First-principles data

PBEsol run on Sc2InN3 (C2/m) finished: energy of formation = -1.29 eV per atom
r2SCAN run on Mg3VO4 (P2/c), (100) plane strained biaxially by -2.4% finished: lowest optical phonon at the zone centre (negative if imaginary) = 206.9 cm⁻¹